Simulation summary

With r²SCAN+rVV10, we obtain for the SrMnF₆(112̄0) surface in #166 (3.6-Å-thick slab) a net magnetization of 0.38 μB/atom.